{"compound": "ScTiGe4", "system": "thin film exposing the (010) face, about 9 Å thick (on the ordered crystal's own axes), with La for the outermost Sc", "method": "hybrid DFT (HSE06)", "computed band-gap energy [eV]": 0.0}